{"compound": "amorphous indium gallium zinc oxide with an atomic ratio of In:Ga:Zn = 2:1:3", "system": "O atom (bonded to 1 In and 3 Zn; 3.86 Å from the defect) at an O vacancy (charge 0; the missing O was bonded to 1 In and 2 Zn; nearest metals Zn at 1.2 Å, In at 1.8 Å, Zn at 2.5 Å, Zn at 3.3 Å and Zn at 3.3 Å)", "method": "HSE06 on r2SCAN geometries", "remark": "such values missed their lab check; a learned potential made the glass", "quadrupole coupling C_Q of ¹⁷O [MHz]": -3.07}
{"compound": "Ga-Zn-O in the amorphous phase (Ga:Zn at. ratio 1:1)", "system": "O atom (bonded to 2 Ga and 1 Zn; 2.90 Å from the defect) at an O vacancy (charge +2; the missing O was bonded to 2 Ga and 1 Zn; nearest metals Zn at 2.0 Å, Ga at 2.2 Å, Ga at 2.9 Å, Zn at 3.3 Å and Ga at 3.5 Å)", "method": "HSE06 on r2SCAN geometries", "remark": "such values missed their lab check; a learned potential made the glass", "quadrupole coupling C_Q of ¹⁷O [MHz]": 5.33}
{"compound": "In-Zn-O in the amorphous phase (In:Zn at. ratio 5:1)", "system": "O atom (bonded to 3 In and 1 Zn; 2.53 Å from the defect) at interstitial H (charge -1; as H on metal; nearest metals In at 1.9 Å, In at 2.0 Å, Zn at 2.7 Å, In at 2.9 Å and In at 3.5 Å)", "method": "r²SCAN", "remark": "such values missed their lab check; a learned potential made the glass; usually not the lowest form at this charge; includes a lasting rearrangement of the glass", "quadrupole coupling C_Q of ¹⁷O [MHz]": -2.07, "field-gradient asymmetry η": 0.67}
{"compound": "non-crystalline InGaZnO₄ formed by cooling at 270 kelvin per picosecond", "system": "O atom (bonded to 2 In, 1 Ga and 1 Zn; 3.76 Å from the defect) at an O vacancy with one H 2.1 Å away (charge -1; as H on metal; the missing O was bonded to 1 Ga and 3 Zn; the metals nearest to the vacant site are Ga at 1.7 Å, Zn at 1.8 Å, Zn at 2.0 Å, Zn at 2.6 Å and Zn at 2.7 Å)", "method": "r²SCAN", "remark": "such values missed their lab check; a learned potential made the glass; it may ionize in a larger cell; metals trap two of the electrons, and in HSE06 such forms are almost never as stable as charge +1; includes a lasting rearrangement of the glass", "quadrupole coupling C_Q of ¹⁷O [MHz]": 2.21, "field-gradient asymmetry η": 0.61}
{"compound": "In-Zn-O in the amorphous phase (In:Zn at. ratio 1:2)", "system": "O atom (bonded to 1 In and 3 Zn; 3.70 Å from the defect) at an O vacancy holding one H (charge -1; as H on metal; the missing O was bonded to 1 In and 3 Zn; nearest metals Zn at 1.9 Å, Zn at 2.1 Å, In at 2.3 Å, Zn at 2.4 Å and Zn at 2.8 Å)", "method": "r²SCAN", "remark": "such values missed their lab check; a learned potential made the glass; it may ionize in a larger cell; metals trap two of the electrons, and in HSE06 such forms are almost never as stable as charge +1", "quadrupole coupling C_Q of ¹⁷O [MHz]": 1.73, "field-gradient asymmetry η": 0.38}
{"compound": "amorphous indium gallium zinc oxide with an atomic ratio of In:Ga:Zn = 1:2:1", "system": "O atom (bonded to 2 In and 1 Ga at 1.86 to 2.09 Å), non-defective cell, melt-quench realization 8", "method": "HSE06 on r2SCAN geometries", "remark": "such values missed their lab check; a learned potential made the glass; the sign means little, as η is near 1", "quadrupole coupling C_Q of ¹⁷O [MHz]": 4.96}
{"compound": "amorphous indium gallium zinc oxide with an atomic ratio of In:Ga:Zn = 3:1:1", "system": "O atom (neighbours Ga at 1.91 Å (which has 4 O), Zn at 2.05 Å (4 O), In at 2.27 Å (5 O), In at 2.32 Å (5 O); 2.73 Å from the defect) at an O vacancy (charge 0; the missing O was bonded to 3 In; nearest metals In at 1.7 Å, In at 1.9 Å, In at 2.0 Å, In at 3.6 Å and Zn at 3.7 Å)", "method": "r²SCAN", "remark": "such values missed their lab check; a learned potential made the glass", "quadrupole coupling C_Q of ¹⁷O [MHz]": 3.62, "field-gradient asymmetry η": 0.53}
{"compound": "amorphous In-Ga-Zn oxide (In:Ga:Zn = 4:1:1)", "system": "O atom (bonded to 3 In and 1 Zn; 3.73 Å from the defect) at interstitial H (charge +1; as a hydroxyl; nearest metals Ga at 2.6 Å, In at 2.6 Å, In at 2.8 Å, In at 3.0 Å and In at 3.3 Å)", "method": "LAK on r2SCAN geometries", "remark": "such values missed their lab check; a learned potential made the glass; the structure isn't a minimum in HSE06; includes a lasting rearrangement of the glass", "quadrupole coupling C_Q of ¹⁷O [MHz]": -2.36}
{"compound": "amorphous In-Ga oxide (In:Ga = 3:1)", "system": "O atom (bonded to 2 In and 1 Ga at 1.82 to 2.17 Å) (the higher in coupling of 2 such), defect-free, quenched sample 6", "method": "HSE06 on r2SCAN geometries", "remark": "such values missed their lab check; a learned potential made the glass", "quadrupole coupling C_Q of ¹⁷O [MHz]": 6.49}
{"compound": "Ga-Zn-O in the amorphous phase (Ga:Zn at. ratio 1:2)", "system": "O atom (bonded to 3 Zn; 3.68 Å from the defect) at interstitial H (charge +1; as a hydroxyl; nearest metals Zn at 2.3 Å, Zn at 2.4 Å, Ga at 2.5 Å, Zn at 2.8 Å and Zn at 3.0 Å)", "method": "LAK on r2SCAN geometries", "remark": "such values missed their lab check; a learned potential made the glass", "quadrupole coupling C_Q of ¹⁷O [MHz]": 4.65}
{"compound": "In-Zn-O in the amorphous phase (In:Zn at. ratio 2:1)", "system": "O atom (bonded to 2 In and 2 Zn; 2.56 Å from the defect) at an O vacancy holding one H (charge +1; as H on metal; the missing O was bonded to 4 In; nearest metals In at 2.1 Å, In at 2.2 Å, In at 2.4 Å, In at 2.8 Å and Zn at 3.7 Å)", "method": "LAK on r2SCAN geometries", "remark": "such values missed their lab check; a learned potential made the glass; the structure isn't a minimum in HSE06", "quadrupole coupling C_Q of ¹⁷O [MHz]": 2.97}
{"compound": "amorphous form of Ga₂O₃", "system": "O atom (bonded to 3 Ga; 2.92 Å from the defect) at an O vacancy with one H 2.9 Å away (charge -1; as H on metal; the missing O was bonded to 3 Ga; the metals nearest to the vacant site are Ga at 1.3 Å, Ga at 1.6 Å, Ga at 2.6 Å, Ga at 3.5 Å and Ga at 3.5 Å)", "method": "LAK on r2SCAN geometries", "remark": "such values missed their lab check; a learned potential made the glass; metals trap two of the electrons", "quadrupole coupling C_Q of ¹⁷O [MHz]": 6.19}
{"compound": "In-Ga-O in the amorphous phase (In:Ga at. ratio 2:1)", "system": "O atom (bonded to 3 In and 1 Ga at 1.97 to 2.27 Å), non-defective cell, melt-quench realization 4", "method": "r²SCAN", "remark": "such values missed their lab check; a learned potential made the glass", "quadrupole coupling C_Q of ¹⁷O [MHz]": 2.72, "field-gradient asymmetry η": 0.87}
{"compound": "amorphous In-Ga-Zn oxide (In:Ga:Zn = 2:3:1)", "system": "O atom (bonded to 1 In and 2 Ga at 1.90 to 2.14 Å), defect-free, quenched sample 4", "method": "r²SCAN", "remark": "such values missed their lab check; a learned potential made the glass", "quadrupole coupling C_Q of ¹⁷O [MHz]": 5.66, "field-gradient asymmetry η": 0.20}
{"compound": "In-Ga-O in the amorphous phase (In:Ga at. ratio 1:2)", "system": "O atom (bonded to 1 In and 3 Ga at 1.89 to 2.45 Å), non-defective cell, melt-quench realization 7", "method": "HSE06 on r2SCAN geometries", "remark": "such values missed their lab check; a learned potential made the glass", "quadrupole coupling C_Q of ¹⁷O [MHz]": 3.40}
{"compound": "amorphous indium gallium zinc oxide with an atomic ratio of In:Ga:Zn = 10:1:1", "system": "O atom (bonded to 4 In; 2.35 Å from the defect) at interstitial H (charge -1; as a hydroxyl; nearest metals In at 2.4 Å, In at 2.5 Å, In at 2.7 Å, In at 2.9 Å and Ga at 3.2 Å)", "method": "LAK on r2SCAN geometries", "remark": "such values missed their lab check; a learned potential made the glass; it may ionize in a larger cell; metals trap two of the electrons, and in HSE06 such forms are almost never as stable as charge +1; includes a lasting rearrangement of the glass", "quadrupole coupling C_Q of ¹⁷O [MHz]": 1.71}
{"compound": "amorphous indium gallium zinc oxide with an atomic ratio of In:Ga:Zn = 1:4:1", "system": "O atom (bonded to 1 In and 2 Ga; 3.98 Å from the defect) at interstitial H (charge -1; as a hydroxyl; nearest metals Ga at 2.4 Å, Ga at 2.7 Å, In at 2.8 Å, In at 3.0 Å and Ga at 3.1 Å)", "method": "r²SCAN", "remark": "such values missed their lab check; a learned potential made the glass; metals trap two of the electrons, and in HSE06 such forms are almost never as stable as charge +1", "quadrupole coupling C_Q of ¹⁷O [MHz]": 3.92, "field-gradient asymmetry η": 0.88}
{"compound": "amorphous indium gallium zinc oxide with an atomic ratio of In:Ga:Zn = 5:1:3", "system": "O atom (bonded to 1 In, 1 Ga and 1 Zn; 2.67 Å from the defect) at an O vacancy holding one H (charge +1; as H on metal; the missing O was bonded to 1 In, 1 Ga and 1 Zn; nearest metals Ga at 1.7 Å, Zn at 1.8 Å, In at 2.3 Å, Zn at 3.4 Å and In at 3.5 Å)", "method": "HSE06 on r2SCAN geometries", "remark": "such values missed their lab check; a learned potential made the glass", "quadrupole coupling C_Q of ¹⁷O [MHz]": 4.48}
{"compound": "amorphous indium gallium zinc oxide with an atomic ratio of In:Ga:Zn = 3:2:1", "system": "O atom (bonded to 3 In and 1 Ga at 1.79 to 2.59 Å), non-defective cell, melt-quench realization 4", "method": "HSE06 on r2SCAN geometries", "remark": "such values missed their lab check; a learned potential made the glass", "quadrupole coupling C_Q of ¹⁷O [MHz]": -3.32}
{"compound": "In-Zn-O in the amorphous phase (In:Zn at. ratio 1:5)", "system": "O atom (bonded to 1 In and 3 Zn; 3.26 Å from the defect) at interstitial H (charge +1; as a hydroxyl; nearest metals Zn at 2.4 Å, Zn at 2.5 Å, Zn at 2.5 Å, Zn at 2.6 Å and Zn at 2.6 Å)", "method": "LAK on r2SCAN geometries", "remark": "such values missed their lab check; a learned potential made the glass; includes a lasting rearrangement of the glass", "quadrupole coupling C_Q of ¹⁷O [MHz]": -2.77}
{"compound": "In-Ga-O in the amorphous phase (In:Ga at. ratio 1:1)", "system": "O atom (bonded to 1 In and 2 Ga; 3.11 Å from the defect) at an O vacancy holding one H (charge +1; as H on metal; the missing O was bonded to 1 In and 2 Ga; nearest metals Ga at 1.9 Å, In at 2.2 Å, Ga at 2.4 Å, Ga at 2.9 Å and Ga at 3.5 Å)", "method": "r²SCAN", "remark": "such values missed their lab check; a learned potential made the glass", "quadrupole coupling C_Q of ¹⁷O [MHz]": 4.31, "field-gradient asymmetry η": 0.35}
{"compound": "amorphous In-Ga oxide (In:Ga = 1:5)", "system": "O atom (bonded to 3 Ga; 3.11 Å from the defect) at an O vacancy holding one H (charge -1; as H on metal; the missing O was bonded to 1 In and 2 Ga; nearest metals Ga at 1.3 Å, Ga at 2.0 Å, In at 2.2 Å, Ga at 3.5 Å and Ga at 3.6 Å)", "method": "r²SCAN", "remark": "such values missed their lab check; a learned potential made the glass; metals trap two of the electrons, and in HSE06 such forms are almost never as stable as charge +1", "quadrupole coupling C_Q of ¹⁷O [MHz]": 5.41, "field-gradient asymmetry η": 0.51}
{"compound": "amorphous indium gallium zinc oxide with an atomic ratio of In:Ga:Zn = 1:1:2", "system": "O atom (bonded to 4 Zn; 3.78 Å from the defect) at an O vacancy holding one H (charge +1; as H on metal; the missing O was bonded to 2 Ga and 1 Zn; nearest metals Ga at 1.8 Å, Zn at 2.2 Å, Ga at 2.9 Å, Zn at 3.1 Å and Zn at 3.2 Å)", "method": "HSE06 on r2SCAN geometries", "remark": "such values missed their lab check; a learned potential made the glass; includes a lasting rearrangement of the glass", "quadrupole coupling C_Q of ¹⁷O [MHz]": -2.49}
{"compound": "In-Zn-O in the amorphous phase (In:Zn at. ratio 1:3)", "system": "O atom (bonded to 2 In and 2 Zn; to 1 In and 2 Zn without the defect; 3.90 Å from the defect) at an O vacancy holding two H (charge +2; as one H on metal and a hydroxyl; the missing O was bonded to 1 In and 3 Zn; nearest metals In at 1.9 Å, Zn at 2.2 Å, Zn at 2.2 Å, Zn at 2.3 Å and In at 3.3 Å)", "method": "HSE06 on r2SCAN geometries", "remark": "such values missed their lab check; a learned potential made the glass", "quadrupole coupling C_Q of ¹⁷O [MHz]": -1.90}
{"compound": "amorphous indium gallium zinc oxide with an atomic ratio of In:Ga:Zn = 2:1:1", "system": "O atom (bonded to 2 In, 1 Ga and 1 Zn; 2.83 Å from the defect) at an O vacancy (charge 0; the missing O was bonded to 1 In, 2 Ga and 1 Zn; nearest metals Ga at 1.6 Å, Ga at 1.6 Å, In at 2.2 Å, Zn at 2.4 Å and In at 3.7 Å)", "method": "r²SCAN", "remark": "such values missed their lab check; a learned potential made the glass", "quadrupole coupling C_Q of ¹⁷O [MHz]": 2.14, "field-gradient asymmetry η": 0.71}
{"compound": "Ga-Zn-O in the amorphous phase (Ga:Zn at. ratio 5:1)", "system": "O atom (bonded to 3 Ga at 1.85 to 1.92 Å), non-defective cell, melt-quench realization 5", "method": "r²SCAN", "remark": "such values missed their lab check; a learned potential made the glass", "quadrupole coupling C_Q of ¹⁷O [MHz]": 5.26, "field-gradient asymmetry η": 0.32}
{"compound": "amorphous indium gallium zinc oxide with an atomic ratio of In:Ga:Zn = 5:1:6", "system": "O atom (of a hydroxyl; neighbours In at 2.24 Å (which has 6 O), In at 2.28 Å (6 O), In at 2.34 Å (6 O); H at 0.996 Å; 1.0 Å from the defect) at interstitial H (charge +1; as a hydroxyl; nearest metals Zn at 2.4 Å, In at 2.5 Å, In at 2.6 Å, In at 2.7 Å and In at 3.0 Å)", "method": "LAK on r2SCAN geometries", "remark": "such values missed their lab check; a learned potential made the glass; the structure isn't a minimum in HSE06", "quadrupole coupling C_Q of ¹⁷O [MHz]": -5.11, "field-gradient asymmetry η": 0.05}
{"compound": "amorphous In-Ga-Zn oxide (In:Ga:Zn = 1:1:4)", "system": "O atom (neighbours Zn at 1.94 Å (which has 4 O), Zn at 2.02 Å (4 O), Zn at 2.13 Å (3 O), In at 2.15 Å (5 O); 2.59 Å from the defect) at an O vacancy (charge 0; the missing O was bonded to 1 In and 3 Zn; nearest metals Zn at 1.5 Å, Zn at 1.6 Å, Zn at 1.6 Å, In at 2.4 Å and Zn at 3.6 Å)", "method": "LAK on r2SCAN geometries", "remark": "such values missed their lab check; a learned potential made the glass; the sign means little, as η is near 1", "quadrupole coupling C_Q of ¹⁷O [MHz]": -2.20, "field-gradient asymmetry η": 0.70}
{"compound": "amorphous In-Ga-Zn oxide (In:Ga:Zn = 2:1:2)", "system": "O atom (bonded to 1 In, 1 Ga and 1 Zn; 3.28 Å from the defect) at an O vacancy (charge 0; the missing O was bonded to 2 In, 1 Ga and 1 Zn; nearest metals Zn at 1.5 Å, Ga at 1.6 Å, In at 2.7 Å, In at 2.7 Å and Zn at 3.2 Å)", "method": "r²SCAN", "remark": "such values missed their lab check; a learned potential made the glass; the sign means little, as η is near 1", "quadrupole coupling C_Q of ¹⁷O [MHz]": -4.25, "field-gradient asymmetry η": 0.93}
{"compound": "In-Zn-O in the amorphous phase (In:Zn at. ratio 1:1)", "system": "O atom (bonded to 2 In and 2 Zn; 3.95 Å from the defect) at interstitial H (charge -1; as H on metal; nearest metals Zn at 1.7 Å, In at 1.9 Å, Zn at 2.9 Å, Zn at 3.3 Å and Zn at 3.4 Å)", "method": "HSE06 on r2SCAN geometries", "remark": "such values missed their lab check; a learned potential made the glass; usually not the lowest form at this charge; includes a lasting rearrangement of the glass", "quadrupole coupling C_Q of ¹⁷O [MHz]": 1.32}
{"compound": "amorphous In-Ga-Zn oxide (In:Ga:Zn = 3:1:2)", "system": "O atom (bonded to 3 In and 1 Zn; 2.62 Å from the defect) at an O vacancy holding two H (charge +2; as one H on metal and a hydroxyl; the missing O was bonded to 4 In; nearest metals In at 2.1 Å, In at 2.3 Å, In at 2.3 Å, In at 2.6 Å and Ga at 3.5 Å)", "method": "r²SCAN", "remark": "such values missed their lab check; a learned potential made the glass", "quadrupole coupling C_Q of ¹⁷O [MHz]": -3.09, "field-gradient asymmetry η": 0.70}
{"compound": "Ga-Zn-O in the amorphous phase (Ga:Zn at. ratio 1:5)", "system": "O atom (bonded to 1 Ga and 3 Zn; 3.22 Å from the defect) at interstitial H (charge -1; as a hydroxyl; nearest metals Zn at 2.3 Å, Zn at 2.5 Å, Zn at 2.8 Å, Zn at 3.0 Å and Zn at 3.4 Å)", "method": "HSE06 on r2SCAN geometries", "remark": "such values missed their lab check; a learned potential made the glass; metals trap two of the electrons, and in HSE06 such forms are almost never as stable as charge +1; includes a lasting rearrangement of the glass", "quadrupole coupling C_Q of ¹⁷O [MHz]": 1.37}